* Sn₃Pt₂S₁₀ (C2/m), atomically thin sheet, number of layers: 1: SevenNet-0+D3(BJ) (machine-learned potential) energy of cleavage 0.38 J/m2
* Sr₂SnO₄ (P4₂/ncm): MACE-MPA-0 (machine-learned potential) enthalpy of formation -2.54 eV per atom
* PdAu2Sn2Sb2 (C2/m): DFT-HSE06 density of electronic states g(E) within roughly 0.2 eV on either side of the Fermi level 0.373 states/eV per atom
* Ag₃AsO₄ (P4̄3n): WC (remark: doubtful: the average over energy may be far from the value at the Fermi level itself, and can even change the other way) density of electronic states g(E) within roughly 0.4 eV on either side of the Fermi level 0.315 states/eV per atom